DFT results

With r²SCAN, we obtain for Cu₃SbSe₄ [I4̄2m] (-1.5% (110) biaxial strain) an average DOS within approximately ±0.2 eV of the Fermi level of 0.252 states/eV per atom, a strain energy per atom of 3.449 meV atom⁻¹ and an average in-plane normal stress (+ tensile, − compressive) of -1.551 GPa.